Calculated properties

- amorphous HfO2 with 6.7 × 10¹⁴ F atoms/cm², tricarbonyl(trimethylenemethane)ruthenium adsorbed on a full inhibitor layer of butanethiol (bound by BuSH + F* → C4H9S* + HF; 4.2 per nm²), 1.19 nm² of surface per supercell: transition-state theory on r2SCAN+rVV10 (remark: not checked against measurements; one patch of a glass that a learned potential made; the slab has a lower form; with estimated vibrations) activation energy for molecular desorption from the Arrhenius equation at 250 °C 0.58 eV, lg(A/s⁻¹) for desorption of the undissociated molecule, T = 250 °C 17.6, base-10 logarithm of the rate constant for desorption of the intact molecule in s⁻¹ at 150 °C 10.7, base-10 logarithm of the rate constant for desorption of the intact molecule in s⁻¹ at 250 °C 12.0, base-10 logarithm of the rate constant for desorption of the intact molecule in s⁻¹ at 350 °C 12.9
- clean Cu(111), Mo(C6H6)2 adsorbed, 0.88 nm² of surface per supercell: optB88-vdW//r2SCAN+rVV10 (remark: not checked against measurements; a structure isn't fully relaxed) energy of molecular adsorption, with negative values meaning bound -1.07 eV
- Ru(0001) with 1 ML of H in fcc hollow sites, bis(cyclopentadienyl)ruthenium adsorbed, 1.01 nm² of surface per supercell: r2SCAN+rVV10 (remark: not checked against measurements) energy of molecular adsorption, with negative values meaning bound -0.63 eV
- bare TiN(100), H2 adsorbed on a full inhibitor layer of butanoic acid (bound by nPrCOOH → C4H7O2* + ½ H2; 5.6 per nm²), 1.78 nm² cell: r2SCAN+rVV10 (remark: this method missed its lab check on layers' densities and losses) energy of molecular adsorption, with negative values meaning bound -0.04 eV